When CoCu₇ (P2₁/m, #11) is calculated with DFT-PBEsol (remark: without LO-TO splitting), the highest phonon wavenumber at q = 0 (without LO–TO splitting) is 275 cm⁻¹.